Computed values

Task: estimate the DFT-LDA result for ScPS (space group P4/nmm).
Answer: theoretical energy band gap 0.00 eV